Calculated properties

We ran transition-state theory on HSE06-D3(BJ)//r2SCAN+rVV10 on the reaction GeCl4(g) → GeCl3* + Cl* (dissociative adsorption) at the two atoms of one dimer (bare Ge and bare Ge) on H-terminated Ge(001)-(2×1) except at the reaction site (surface supercell of 2.56 nm²) (remark: r2SCAN+rVV10 missed its lab check on barriers) and found that its lg(r/s⁻¹) per free surface site, gas → TS, 1 Torr, 300 °C is 4.1, its lg(r/s⁻¹) per free surface site, gas → TS, 1 Torr, 400 °C is 3.8, its lg(r/s⁻¹) per free surface site, gas → TS, 1 Torr, 500 °C is 3.5, its log10 of the rate constant in s⁻¹ from the adsorbed state at 300 °C is 10.0, its log10 of the rate constant in s⁻¹ from the adsorbed state at 400 °C is 10.4 and its log10 of the rate constant in s⁻¹ from the adsorbed state at 500 °C is 10.6.